Calculations on Mg2Zn17 [R-3m] with r2SCAN yield a nearest-neighbour Zn–Zn distance of 2.51 Å and a Mg–Zn nearest-neighbor distance of 3.07 Å.

Calculations on orthorhombic Ti₆SnBi [Amm2, No. 38] with r2SCAN yield a ⟨V_Bader⟩(Ti) of 14.6 Å³, a ⟨V_Bader⟩(Sn) of 28.9 Å³ and a ⟨V_Bader⟩(Bi) of 30.0 Å³.

Calculations on Hf4SnC2Bi [P-6m2] with r2SCAN yield a volume-specific absorption cross-section σ_abs/V of a small sphere in H₂O (400–700 nm) of 17 μm²/μm³ and a volume-specific absorption cross-section σ_abs/V of a small sphere in H₂O (700–1350 nm) of 5.9 μm²/μm³.

Calculations on triclinic ZnMnIn₂Br₆ [P1, No. 1] with r2SCAN+U+rVV10 yield a number of 3d electrons per zinc atom in filled states of 10, a centre of gravity of the occupied Zn 3d states with respect to the top of the valence band of -6.16 eV, a number of 3d electrons per manganese atom in filled states of 5.2, a centre of gravity of the occupied Mn 3d states with respect to the top of the valence band of -3.33 eV, a number of 5s electrons per indium atom in filled states of 1.9 and a centre of gravity of the occupied In 5s states with respect to the top of the valence band of -2.03 eV.